DFT results

1. monoclinic LiPSe<sub>2</sub> in Cm, no. 8: DFT-PBE avg. NN distance at the P site (5 neighbors) 2.655 Å